DFT results

compound, symmetry, system, method, remark, result
tungsten mononitride (WN), "Pm-3m, #221", "interstitial O, ground-state site, O displaces host N from its site, 4-fold W coordination, ejected N off the lattice, O supplied by H₂O, H₂ released", r2SCAN+rVV10 on rescaled r2SCAN geometries, "not checked against measurements; the lowest interstitial has a host atom off its site, which may take a high barrier to reach; in the undisturbed crystal it would dissolve less, bind to vacancies much more strongly and perhaps move faster", E_sol (no ZPE) 0.22 eV; solution energy including r2SCAN zero-point energy 0.00 eV
tantalum mononitride (TaN), "P-62m, #189", "substitutional Hf impurity at the Ta site, energetically preferred site among the inequivalent ones", PBEsol on r2SCAN geometries, not checked against measurements; may not be converged with the cell's size, dissolution energy of Hf with elemental bulk Hf and Ta as reference states -1.39 eV
an extra Y atom in hydrogenated amorphous silicon carbonitride (SiCN:H) with 21% H, -, "charge +2, Fermi level at mid-gap, mean over cells' lowest sites", PBEsol on r2SCAN geometries, not checked against measurements; the glass is a bond-switching model; the guest binds to a flaw of the glass in some cells; the glass settled further in some cells; charge or spin leaves the guest in some cells, solution energy relative to bulk Y -1.19 eV; solution energy relative to a free Y atom -5.80 eV
Co, Fm-3m, "interstitial P, ferromagnetic, most stable site, P taken from PH3 with release of H2", PBEsol on rescaled RPBE geometries, not checked against measurements, E_sol (no ZPE) 1.19 eV; E_sol incl. RPBE ZPE 1.03 eV
tantalum metal (Ta), "P4₂/mnm, #136", "interstitial B, lowest-energy site, B coordinated by 7 Ta, relative to α-rhombohedral B", RPBE on rescaled r2SCAN geometries, the same calculation in r2SCAN missed its lab check on heats of solution, E_sol (no ZPE) -0.37 eV
LaAlO₃ glass, -, "one He atom, at one cell's lowest site, centred 2.56 Å from the nearest atom of the undisturbed glass, closest contacts He to O 2.62 Å and He to O 2.62 Å", PBE0-D3(BJ) on r2SCAN+rVV10 geometries, not checked against measurements; a learned potential made the glass, "solution energy (relative to the free gas, negative if bound) 0.17 eV"
TiSi2, Cmcm, "B trapped at a vacancy of Ti, B next to 3 Si and 3 Ti, host Si displaced off the lattice sites, including the vacancy's formation, B taken from B2H6 with release of H2, removed Ti referred to the pure element", r2SCAN+rVV10 on rescaled r2SCAN geometries, not checked against measurements, E_sol (no ZPE) 4.52 eV; solution energy including r2SCAN zero-point energy 4.17 eV
zirconium mononitride (ZrN), "Fm-3m, #225", "substitutional Sb impurity at the Zr site, rich limits from the elemental reference phases or the onset of spontaneous vacancy formation, neglecting secondary compound phases", r2SCAN, not checked against measurements, heat of solution of bulk antimony at the Zr-rich limit 6.96 eV; heat of solution of bulk antimony at the N-rich limit 4.74 eV
cobalt monoaluminide (CoAl), "Pm-3m, #221", "Ar bound to the Al vacancy, Ar adjacent to 8 Co and 6 Al, E_f(vacancy) included, reference states: Ar gas for the solute, pure Al for the removed atom", RPBE on rescaled r2SCAN geometries, "not checked against measurements; run without spin, though r2SCAN would give the crystal moments", E_sol (no ZPE) 9.60 eV; solution energy including r2SCAN zero-point energy 9.63 eV
hafnium diboride (HfB₂), "P6/mmm, #191", "substitutional Ir impurity at the Hf site, rich limits from the elemental reference phases or the onset of spontaneous vacancy formation, neglecting secondary compound phases", PBEsol on r2SCAN geometries, not checked against measurements; may not be converged with the cell's size, heat of solution of bulk iridium at the Hf-rich limit 5.63 eV; heat of solution of bulk iridium at the B-rich limit 2.39 eV
TaC, Fm-3m, "La on Ta's site, rich limits set by the pure elements or spontaneous vacancies, ignoring other compounds", optB86b-vdW on r2SCAN geometries, not checked against measurements, heat of solution of bulk lanthanum at the Ta-rich limit 3.20 eV; heat of solution of bulk lanthanum at the C-rich limit 2.61 eV
nickel monoaluminide (NiAl), "Pm-3m, #221", "He bound to the Al vacancy, He–vacancy complex with 7 Al and 7 Ni neighbours plus one Ni-on-Al antisite, vacancy formation included, μ_He = He gas, μ_Al = pure Al", RPBE on rescaled r2SCAN geometries, not checked against measurements, E_sol (no ZPE) 3.99 eV; solution energy including r2SCAN zero-point energy 4.08 eV
zirconium boride (ZrB₂), "P6/mmm, #191", "substitutional Mn impurity at the B site, rich limits from the elemental reference phases or the onset of spontaneous vacancy formation, neglecting secondary compound phases", optB86b-vdW on r2SCAN geometries, not checked against measurements; may not be converged with the cell's size, heat of solution of bulk manganese at the Zr-rich limit 3.21 eV; heat of solution of bulk manganese at the B-rich limit 4.79 eV
hafnium mononitride (HfN), "Fm-3m, #225", interstitial Cd, optB86b-vdW on r2SCAN geometries, not checked against measurements; it pushes an atom of N off its site, solution energy of Cd relative to bulk Cd 12.14 eV
RuTi, "Pm-3m, #221", "substitutional Pd impurity at the Ru site, rich limits from the elemental reference phases or the onset of spontaneous vacancy formation, neglecting secondary compound phases", optB86b-vdW on r2SCAN geometries, not checked against measurements, heat of solution of bulk palladium at the Ru-rich limit 0.76 eV; heat of solution of bulk palladium at the Ti-rich limit -0.77 eV
platinum dialuminide (PtAl₂), "Fm-3m, #225", "interstitial Br, lowest-energy site, Br kicks out Pt and occupies its site, Br coordinated by 8 Al and 1 Pt, host Pt displaced off-lattice, Br referenced to gas-phase Br₂", r2SCAN, "not checked against measurements; the lowest interstitial has a host atom off its site, which may take a high barrier to reach; in the undisturbed crystal it would dissolve less, bind to vacancies much more strongly and perhaps move faster", E_sol (no ZPE) 1.10 eV; solution energy E_sol including zero-point energy 1.11 eV
trinickel silicide (Ni₃Si), "Pm-3m, #221", substitutional In impurity at the Ni site, optB86b-vdW on r2SCAN geometries, not checked against measurements, dissolution energy of In with elemental bulk In and Ni as reference states 1.86 eV
"niobium interstitial in hydrogenated silicon nitride glass (SiN:H), 20 at.% hydrogen", -, "q = +2, midgap Fermi level, mean over the most stable site in each supercell", HSE06 on r2SCAN geometries, not checked against measurements; the glass is a bond-switching model, solution energy relative to a free Nb atom -3.97 eV
titanium monosilicide (TiSi), "Pnma, #62", substitutional Bi impurity at the Si site, r2SCAN, not checked against measurements, dissolution energy of Bi with elemental bulk Bi and Si as reference states 3.44 eV
Ta₄N₅, "I4/m, #87", "substitutional Ru impurity at the N site, energetically preferred site among the inequivalent ones", RPBE on r2SCAN geometries, not checked against measurements, solution energy of Ru relative to bulk Ru and N₂ 3.50 eV
Pd2Si, P-62m, "Ge on Pd's site, the lowest of the inequivalent sites, rich limits set by the pure elements or spontaneous vacancies, ignoring other compounds", RPBE on r2SCAN geometries, not checked against measurements, heat of solution of bulk germanium at the Pd-rich limit 1.68 eV; heat of solution of bulk germanium at the Si-rich limit 0.69 eV
ScAl, "Pm-3m, #221", "substitutional Ni impurity at the Al site, rich limits from the elemental reference phases or the onset of spontaneous vacancy formation, neglecting secondary compound phases", r2SCAN, not checked against measurements, heat of solution of bulk nickel at the Sc-rich limit -0.78 eV; heat of solution of bulk nickel at the Al-rich limit 0.20 eV
interstitial Sb atom in organosilicate glass (SiCOH) with one methyl per three Si atoms, -, "q = +2, midgap Fermi level, mean over the most stable site in each supercell", r2SCAN+rVV10 on r2SCAN geometries, not checked against measurements; the glass is a bond-switching model, solution energy relative to bulk Sb 5.18 eV; solution energy relative to a free Sb atom 2.39 eV
interstitial Mn atom in fluorinated silicate glass (SiOF) containing 7% F, -, "q = +1, midgap Fermi level, mean over the most stable site in each supercell", DD-PBE0 on r2SCAN geometries, not checked against measurements; the glass is a bond-switching model, solution energy relative to a free Mn atom -1.62 eV